First-principles data

When the neutral tellurium vacancy (V_Te) in Hg4ZnSeTe4 (space group I-4) (pure-element reservoirs, 30-atom supercell) is calculated with LDA (remark: doubtful: it includes the strain energy of another functional's geometry), the E_form is 2.06 eV.
We ran SevenNet-l3i5 (machine-learned potential) on the neutral manganese vacancy (V_Mn) (site 1 of 2) in Rb2Mn3S4 (space group C2/m) (pure-element reservoirs, 36-atom supercell) (remark: not the ground state) and found that its E_form is 0.66 eV.
When the neutral phosphorus vacancy (V_P) (next to 1 Ga and 3 In) in In2GaAlP4 (space group Pc) (pure-element reservoirs, 32-atom supercell) is calculated with mBEEF (remark: doubtful: it includes the strain energy of another functional's geometry), the E_form is 2.48 eV.
When a neutral magnesium-on-selenium antisite defect (Mg_Se) (next to 1 Mg and 3 Zn) in Mg3Zn3S4Se2 (space group Cm) (pure-element reservoirs, 36-atom supercell) is calculated with PET-OMat-S (machine-learned potential), the E_form is 4.17 eV.